First-principles data

elemental silicon, Zn on a lattice site neighboring Te on a lattice site, spin-1/2 center with charge +1, near-Cs symmetry | PBEsol on HSE06 geometries (remark: probably depends on the cell's size) | total net spin on silicon atoms 0.92 electrons | total net spin on tellurium atoms 0.01 electrons | total net spin on zinc atoms 0.07 electrons